Computed values

At the r2SCAN+rVV10 level, Y2PdTe3 (Pnma) shows a m_e* of 0.64 m0.